First-principles data

1. InGaZnO₄ in the amorphous phase, O atom (neighbours Ga at 1.83 Å (which has 4 O), Zn at 2.02 Å (5 O), In at 2.06 Å (5 O)), pristine, quenched model 5, 1 eV broadening, energies calibrated against the measured ZnO peak: r2SCAN with half a core hole (remark: such values missed their lab check; a learned potential made the glass) leading-edge position of the O K-edge XAS at σ_abs = 0.25 Mb 531.51 eV, centroid energy of the O K-edge absorption spectrum between 528 and 548 eV 538.73 eV, O K-edge XAS peak position (1st of 2 peaks) 533.1 eV, O K-edge XAS peak position (peak 2 of 2) 538.4 eV